{"compound": "NbVCu₈", "space_group": "Cmmm, No. 65", "method": "DFT-PBEsol", "E_form [eV atom⁻¹]": 0.04}
{"compound": "FeIr2Al3", "space_group": "P4/mmm", "method": "MS2", "remark": "doubtful: it includes the strain energy of another functional's geometry", "E_form [eV atom⁻¹]": -0.80}
{"compound": "Ba₂PtAu", "space_group": "Amm2, No. 38", "method": "r²SCAN+SOC", "E_form [eV atom⁻¹]": -0.79}
{"compound": "AgMg2BO4", "space_group": "I-42m", "method": "rVV10", "remark": "doubtful: it includes the strain energy of another functional's geometry", "E_form [eV atom⁻¹]": -2.26}
{"compound": "Zn₂Ga₃InO₈", "space_group": "R3̄m, No. 166", "method": "SevenNet-0 (machine-learned potential)", "E_form [eV atom⁻¹]": -1.72}
{"compound": "Zn₃Se₂Te", "space_group": "P3m1, No. 156", "method": "PET-OMat-S (machine-learned potential)", "E_form [eV atom⁻¹]": -0.61}
{"compound": "SrPbFeNbO₆", "space_group": "F4̄3m, No. 216", "method": "hybrid DFT (HSE06)", "remark": "not the ground state", "E_form [eV atom⁻¹]": -2.28}
{"compound": "BaPtWO₆", "space_group": "P312, No. 149", "method": "DFT-PBEsol", "E_form [eV atom⁻¹]": -1.91}
{"compound": "Li4IrCu", "space_group": "I422", "method": "DFT (LDA)", "E_form [eV atom⁻¹]": 0.03}
{"compound": "Y₂NiCu", "space_group": "Amm2, No. 38", "method": "MACE-MPA-0 (machine-learned potential)", "E_form [eV atom⁻¹]": -0.35}
{"compound": "AgAl₂B₆", "space_group": "P6/mmm, No. 191", "method": "optB86b-vdW", "E_form [eV atom⁻¹]": 0.19}
{"compound": "Ti₂NiH₂", "space_group": "I4/mmm, No. 139", "method": "RPA@PBEsol", "remark": "doubtful: it includes the strain energy of another functional's geometry", "E_form [eV atom⁻¹]": -0.38}
{"compound": "Ga₃B₂As₄Sb", "space_group": "Cm, No. 8", "method": "DFT (LDA)", "remark": "doubtful: it includes the strain energy of another functional's geometry", "E_form [eV atom⁻¹]": 0.01}
{"compound": "AgZnInS₃", "space_group": "Cm, No. 8", "method": "MS2", "remark": "doubtful: it includes the strain energy of another functional's geometry", "E_form [eV atom⁻¹]": -0.53}
{"compound": "Pd₂CuIn", "space_group": "P4/mmm, No. 123", "method": "DFT (LDA)", "E_form [eV atom⁻¹]": -0.42}
{"compound": "YCoSn₂", "space_group": "Cmcm, No. 63", "method": "MACE-MPA-0 (machine-learned potential)", "E_form [eV atom⁻¹]": -0.47}
{"compound": "CdBeSSe", "space_group": "P4̄m2, No. 115", "method": "r²SCAN+D4", "remark": "doubtful: it includes the strain energy of another functional's geometry", "E_form [eV atom⁻¹]": -0.87}
{"compound": "CaB2O4", "space_group": "Cccm", "method": "SCAN+rVV10", "E_form [eV atom⁻¹]": -2.93, "expt.": "CaB2O4 (Pbcn): formation enthalpy -2031 kJ/mol, or -3.0071 eV/atom (298 K)"}
{"compound": "V₃MoRu₂", "space_group": "P4/mmm, No. 123", "method": "SG4", "E_form [eV atom⁻¹]": -0.24}
{"compound": "SnSTe", "space_group": "P6₃mc, No. 186", "method": "DFT (LDA)", "E_form [eV atom⁻¹]": -0.24}
{"compound": "ScAgCuSn", "space_group": "F4̄3m, No. 216", "method": "RPA@r²SCAN", "E_form [eV atom⁻¹]": -0.30}
{"compound": "HfTiSi", "space_group": "Ima2, No. 46", "method": "hybrid DFT (HSE06)", "remark": "doubtful: it includes the strain energy of another functional's geometry", "E_form [eV atom⁻¹]": -0.74}
{"compound": "LuGaTe3", "space_group": "Cmc21", "method": "r²SCAN+D3(BJ)-ATM", "E_form [eV atom⁻¹]": -0.95}
{"compound": "Zr₂TiAg", "space_group": "P4/mmm, No. 123", "method": "DFT-PBEsol", "E_form [eV atom⁻¹]": -0.09}